{"formula": "TmFe4Ge2", "sg": "P42/mnm", "case": "neutral Fe vacancy, Fe-rich", "xc": "r2SCAN", "E_form [eV]": 1.2}